Computed values

When Ba8MnNb7O28 (space group Cm) is calculated with r²SCAN, the shear modulus G is 14 GPa and the Young's modulus of elasticity is 39 GPa.
We ran r²SCAN on Y₃GaN (space group Pm-3m, cubic) and found that its total magnetic moment per atom is 0.0 μ_B/atom.
We ran r²SCAN, averaged at 300 K, over all directions on wurtzite-stannite Cu₂CdGeS₄ (space group Pmn2₁, orthorhombic) and found that its average effective mass of holes is 1.03 mₑ.
We ran r²SCAN+rVV10 on Y2Ir2O7 (space group Fd-3m) and found that its maximum local magnetic moment is 0.50 μB, its μ_0M_s is 0.18 T, its magnitude of the spin polarisation P at the Fermi energy is 85 % and its E(lowest non-FM order) − E(FM) is 7 meV per magnetic atom.
When Sr2GaO3Br (space group P4/nmm) is calculated with r²SCAN, the formation energy is -2.6 eV/atom.
We ran r²SCAN on the point defect Coᵢ in Ti₂TaC₂ (space group C2/c, monoclinic) and found that its binding energy E_b of one inserted Co atom is -2.23 eV, its relaxation volume of one Co interstitial is 10.6 Å3 and its ΔM_tot of the cell on adding one Co atom is 0.00 μB.
We ran r²SCAN+rVV10 on Ba₂SnSb₃ (space group Pnma, orthorhombic) and found that its total magnetic moment per atom is 0.0 μ_B/atom.
When Ca₁₂Be₁₇O₂₉ (space group F-43m, cubic) is calculated with r²SCAN, the shear modulus G is 66 GPa and the Young's modulus of elasticity is 166 GPa.
We ran r²SCAN on the (301) surface of FeB-type YCu (space group Pnma) and found that its surface energy is 1.3 J/m^2.
We ran band alignment (HSE06, as a correction to r²SCAN+rVV10) on the (101) surface of ZrVO4 (space group P2/c) (against: CdTe) and found that its conduction-band discontinuity ΔE_C with respect to CdTe (HSE06 hybrid functional) is 0.96 eV, its HSE06 valence band offset (hole barrier) from CdTe is -0.17 eV and its barrier height min(Φ_e, Φ_h) from CdTe at the HSE06 level is -0.17 eV.
We ran r²SCAN on Ti₂NiSi₂ (space group P4/mbm, tetragonal) and found that its bulk modulus B is 171 GPa.
When Rb2Mo(O2)4 (space group P21/c) is calculated with G0W0 with spin-orbit coupling, the theoretical energy gap is 4.5 eV.
When a (107)-oriented Mn₂Pd₃ surface (space group I4/mmm, tetragonal) is calculated with RPBE, the surface energy is 1.3 J/m^2.
We ran r²SCAN+rVV10 on the point defect Nᵢ in ordered MgTe₀.₅Se₀.₅ (space group R3m, rhombohedral) and found that its binding energy E_b of one inserted N atom is -2.43 eV, its relaxation volume of one N interstitial is -12.3 Å3 and its ΔM_tot of the cell on adding one N atom is 1 μB.
When a (210)-oriented ZrOS surface (space group P2₁3, cubic) is calculated with r²SCAN, the surface energy is 1.1 J/m^2.
We ran r²SCAN on a (101)-oriented HfCuGe surface (space group Pnma, orthorhombic) and found that its surface energy is 1.8 J/m^2.
We ran r²SCAN on ilmenite-type ZnGeO₃ (space group R-3, rhombohedral) and found that its minimum anti-site pair energy is 1.68 eV.
When GaP is calculated with G₀W₀@r²SCAN (with r²SCAN's spin-orbit coupling added), the theoretical lowest direct energy gap at the G0W0 level including spin–orbit interaction is 2.87 eV and the theoretical E_g,dir − E_g (G0W0+SOC) is 0.48 eV.
When the (103) surface of Y3PtAg2 (space group P4/mmm) is calculated with r²SCAN, the surface energy is 1.1 J/m^2.
When TaPd6Ag (space group P4/mmm) is calculated with r²SCAN, the formation energy is -0.3 eV/atom.
We ran r²SCAN on a (110)-oriented bcc Cr surface (slab: large) and found that its F adsorption energy (r2SCAN) is -1.843 eV.
When ScZr₄Te₈ (space group R-3m, rhombohedral) is calculated with r²SCAN, the total magnetic moment per atom is 0.0 μ_B/atom.
We ran LDA on B20 CoSi (space group P213) and found that its volume is 10 A^3/atom.
When the point defect Hᵢ in ordered In₀.₁₂₅Ga₀.₈₇₅As (space group F-43m, cubic) is calculated with the study of a defect (r²SCAN, against HSE06's band edges), the E_form (mid-gap Fermi level, growth conditions favoring the defect) is 1.94 eV.
When ScAlCO (space group R-3m, rhombohedral) is calculated with r²SCAN, the high-frequency dielectric constant ε_∞ (r2SCAN) is 7.83.
We ran r²SCAN on AgPtAsS₂ (space group Cmc2₁, orthorhombic) and found that its total magnetic moment per atom is 0.0 μ_B/atom.
We ran r²SCAN+rVV10 on Hf₂PSe₂ (space group R-3m, rhombohedral) and found that its formation energy is -1.5 eV/atom.
We ran optB86b-vdW on SrSeO₃ (space group P2₁/m, monoclinic) and found that its theoretical energy gap is 3.7 eV.
We ran r²SCAN on CaCu₄Al₆ (space group P-6m2, hexagonal) and found that its total magnetic moment per atom is 0.0 μ_B/atom.
We ran the study of adsorption in HSE06+D4 (starting from r²SCAN's structures) on a (100)-oriented NbTe₄ surface (space group P4/mcc, tetragonal) and found that its H* adsorption energy ΔE_ads (hybrid DFT, HSE06+D4) is 0.16 eV, its N* adsorption energy ΔE_ads (hybrid DFT, HSE06+D4) is 2.29 eV and its ΔE_H* − ΔE_N* at the HSE06-D4 level is -2.12 eV.
We ran r²SCAN on the point defect Neᵢ in ordered Hf₀.₅Zr₂.₅C₂ (space group C2/m, monoclinic) and found that its binding energy E_b of one inserted Ne atom is -3.73 eV, its relaxation volume of one Ne interstitial is 8.4 Å3 and its ΔM_tot of the cell on adding one Ne atom is 0.00 μB.
We ran r²SCAN+rVV10 on the neutral point defect V_In in In₂SnSe₄ (space group C2/m, monoclinic) (In-rich) and found that its formation energy is 1.8 eV.